According to DFT (r2SCAN), N$_2$V$_3$ (R$\bar{3}$c) has an absorption of a small sphere in water (400 to 700 nm) of 14 μm²/μm³ and an absorption of a small sphere in water (700 to 1350 nm) of 4.2 μm²/μm³.
At the DFT (r2SCAN) level, Ga$_4$MgPd$_2$Sr (R$\bar{3}$m) shows an absorption of a small sphere in water (400 to 700 nm) of 20 μm²/μm³ and an absorption of a small sphere in water (700 to 1350 nm) of 6.4 μm²/μm³.
According to DFT (r2SCAN), As$_2$MoSc$_6$ (P$\bar{6}$2m) has an absorption of a small sphere in water (400 to 700 nm) of 16 μm²/μm³ and an absorption of a small sphere in water (700 to 1350 nm) of 4.3 μm²/μm³.
At the DFT (r2SCAN) level, Ba5Rh3 (P63/mcm) shows an absorption of a small sphere in water (400 to 700 nm) of 20 μm²/μm³ and an absorption of a small sphere in water (700 to 1350 nm) of 4.6 μm²/μm³.
According to DFT (r2SCAN), AgMgPd$_4$ (C2/m) has an absorption of a small sphere in water (400 to 700 nm) of 19 μm²/μm³ and an absorption of a small sphere in water (700 to 1350 nm) of 5.9 μm²/μm³.
At the DFT (r2SCAN) level, Sc5HfAs6 (C2/m) shows an absorption of a small sphere in water (400 to 700 nm) of 12 μm²/μm³ and an absorption of a small sphere in water (700 to 1350 nm) of 5.7 μm²/μm³.
At the DFT (r2SCAN) level, PtRuSc$_2$ (P4/mmm) shows an absorption of a small sphere in water (400 to 700 nm) of 19 μm²/μm³ and an absorption of a small sphere in water (700 to 1350 nm) of 4.4 μm²/μm³.
At the DFT (r2SCAN) level, Ga$_3$Pa$_3$RhRu$_2$ (P$\bar{6}$2m) shows an absorption of a small sphere in water (400 to 700 nm) of 9.7 μm²/μm³ and an absorption of a small sphere in water (700 to 1350 nm) of 4.1 μm²/μm³.
At the DFT (r2SCAN) level, B$_4$TaTi$_2$ (Immm) shows an absorption of a small sphere in water (400 to 700 nm) of 13 μm²/μm³ and an absorption of a small sphere in water (700 to 1350 nm) of 4.7 μm²/μm³.
According to DFT (r2SCAN), Ge$_2$Nb$_3$SiTi$_3$ (P$\bar{6}$2m) has an absorption of a small sphere in water (400 to 700 nm) of 14 μm²/μm³ and an absorption of a small sphere in water (700 to 1350 nm) of 3.3 μm²/μm³.
At the DFT (r2SCAN) level, SrCaZnSi3 (Fmmm) shows an absorption of a small sphere in water (400 to 700 nm) of 11 μm²/μm³ and an absorption of a small sphere in water (700 to 1350 nm) of 11 μm²/μm³.
At the DFT (r2SCAN) level, MoAs (P-6m2) shows an absorption of a small sphere in water (400 to 700 nm) of 11 μm²/μm³ and an absorption of a small sphere in water (700 to 1350 nm) of 6.1 μm²/μm³.